{"compound": "UTiNb2O10", "space_group": "Fddd, orthorhombic", "method": "r²SCAN", "static dielectric constant ε_0": 37.4}